Computed values

At the PBEsol level, As2 Bi1 P3 Y6 [C2/m] (in the unit cell of La6P3As2Bi) shows a calculated band gap of 0.00 eV.
At the r²SCAN level, Co6CuNi5 [Immm] shows a calculated band gap of 0.00 eV.